amorphous Ta$_{2}$O$_{5}$ film with TiN(001) top and bottom electrodes, mean line of the regular N atoms inside the electrode in a stack | PBEsol on r²SCAN geometries (remark: one small model of the interface) | spread (standard deviation) of initial-state 1s core-level shifts among nitrogen atoms 0.05 eV